Simulation summary

compound & space group & case & method & result \\
\hline
Al$_{3}$Sc & #221 & calcium substituting for aluminum & r2SCAN & q$_{Bader}$(Ca) 1.10 e; Ca magnetic moment 0 μB; V$_{rel}$ 18.4 Å3; shortest calcium-aluminum distance 2.98 Å; shortest calcium-scandium distance 3.00 Å \\
monoclinic ZrO$_{2}$ & #14 & calcium substituting for zirconium next to tantalum substituting for zirconium, charge -1, atom: Ca with 7 O at 2.22 to 2.40 Å, part of the defect & r2SCAN & net Bader charge on Ca in the ground state 1.57 e \\